First-principles data

Calculations on YRhAl4Ge2(11-20) (space group R-3m) (film thickness 4.1 Å) with HSEsol yield a calculated band gap of 0.00 eV.

Calculations on Pt substituting for Pd (next to 4 Ag and 8 Pd) in HfPd6Ag (space group P4/mmm) (1 in 24) with PET-OMat-S (machine-learned potential) yield a substitution energy of 0.04 eV.